Calculated properties

Sc2BiO4Br, (101) film, around 7 Å in thickness, indices relative to the ordered structure's axes, outermost O exchanged for S by GGA-PBEsol -> mean nearest-neighbour distance 2.120 angstrom, thickness between the outermost atoms 8.470 angstrom, shortest interatomic distance between a substituted site and the remainder of the film 2.416 angstrom
YSi2TaO8 [I-4m2, no. 119], neutral V_{Si} defect (site 1 of 2), 36-atom host supercell by GGA-PBEsol -> total spin moment ms of the cell 4 μ_B, maximum local spin moment 0.602 μ_B
LiMg2Sn [Cm, no. 8] by PET-OMat-S (machine-learned potential) -> VRH shear modulus G 16.25 GPa, isotropic Young's modulus in the Voigt–Reuss–Hill (VRH) scheme 41.62 GPa, VRH Poisson's ratio 0.281, longitudinal wave velocity of the polycrystalline aggregate 4.041 km s⁻¹, aggregate shear-wave velocity VS 2.232 km s⁻¹, Debye characteristic temperature from elastic data 263.5 K
ordered Zr0.5Ti0.5Si2 [Amm2, no. 38], neutral V_{Si} defect (site 4 of 4), 30-atom supercell, referenced to the pure elements by DFT-LDA (remark: doubtful: it includes the strain energy of another functional's geometry) -> defect formation energy 1.87 eV
6H-ZnS [P63mc, no. 186], neutral V_{S} defect (site 2 of 3), Zn-rich case, periodic cell with 36 atoms by PET-OMAD-S (machine-learned potential) -> defect formation energy 2.04 eV
NiSi(0 1 0) slab [Pmmn, no. 59], slab thickness = 9.8 Å by GGA-PBEsol -> surface energy per unit area 1.94 J/m^2
IrCoGeSi(1 0 0) slab [P21, no. 4], slab thickness = 9.4 Å by GGA-PBE -> surface energy per unit area 1.16 J/m^2
Sb2AsS2 [C2/m] by GGA-PBEsol (remark: doubtful) -> density of states within about 0.2 eV of the Fermi energy 0.021 states/eV per atom
Hf4ZnSn [C2/m, no. 12] by GGA-PBEsol -> unit-cell edge length a 10.63 angstrom, lattice constant b 3.643 angstrom, c lattice constant 6.575 angstrom, density ρ 12.29 g/cm³, mean nearest-neighbour distance 2.912 angstrom, interaxial angle β in the conventional cell 107.7 deg
CaF2-type NiSi2(1 1 1) slab, slab thickness = 6.2 Å by GGA-PBEsol -> total DOS at the Fermi energy 0.571 states/eV per atom
HfSiC2 [P3m1, no. 156] by GGA-PBE -> hole effective mass (harmonic mean over directions) 1.074 m_0, VRH shear modulus G 49.91 GPa, isotropic Young's modulus in the Voigt–Reuss–Hill (VRH) scheme 136.5 GPa, C11 294.6 GPa, C12 93.35 GPa
PdPtF6 [R-3], (11-20) surface, 5.3 Å film by r²SCAN (remark: doubtful: it includes the strain energy of another functional's geometry) -> surface energy per unit area 0.79 J/m^2
Bi2O2S [I4/mmm, no. 139], N_{O} defect, site fraction 1/10 by GGA-PBEsol -> total spin moment ms of the cell 1 μ_B, maximum local spin moment 0.126 μ_B
LiLaBi2(1 0 0) slab [P4/nmm, no. 129], slab thickness = 9.1 Å by GGA-PBEsol -> surface energy per unit area 0.97 J/m^2
SrMg2N2 [P-3m1, no. 164], S_{N} defect, site fraction 1/12 by GGA-PBE -> unit-cell edge length a 3.673 angstrom, c lattice constant 6.543 angstrom, mean distance between the dopant and its 4 nearest neighbours 2.510 angstrom, per-atom volume change ΔV/V0 4.199 %
AuPb2Sn2(1 0 0) slab [Aea2, no. 41], slab thickness = 6.9 Å by GGA-PBEsol -> density of states within about 0.2 eV of the Fermi energy 0.503 states/eV per atom
Zn3Al2Si3N8 [Pm, no. 6] by SevenNet-l3i5 (machine-learned potential) -> average volume per atom 10.6 Å^3/atom
ordered W0.5Mo0.5S0.5Te1.5 [P3m1, no. 156], neutral Mo_{S} defect, 24-atom host supercell by rev-vdW-DF2 -> average outward relaxation of the first-neighbor shell around the defect -0.161 angstrom, largest displacement of a host atom 0.183 angstrom
zinc-blende GaN(1 1 0) slab, slab thickness = 9.5 Å by PBEsol+D3 -> ionization potential 5.87 eV; vs experiment: GaN (P63mc): ionisation energy = 7.5 eV (p-type; sum of electron affinity and band gap)
Pb3CdTe4(11-20) slab [R-3m, no. 166], slab thickness = 6.7 Å by MACE-MPA-0 (machine-learned potential) -> surface energy per unit area 0.29 J/m^2
SnPb2GeSe2S2 [Pm] by HSEsol (remark: doubtful: it includes the strain energy of another functional's geometry) -> mixing enthalpy with respect to Pm SnGe3Se2S2 and Pm SnPb3Se2S2 -5.866 meV per atom
InBP2(11-20) slab [P3m1, no. 156], slab thickness = 3.7 Å by GGA-PBE -> CBM depth below vacuum 4.35 eV
La4Y2O9 [C2/m, no. 12] by GGA-PBE -> minimum nearest-neighbour distance 2.229 angstrom
PbSnO3 [Cmcm, no. 63], neutral V_{Sn} defect, 30-atom supercell, referenced to the pure elements by r2SCAN+rVV10 (remark: doubtful: it includes the strain energy of another functional's geometry) -> defect formation energy 8.49 eV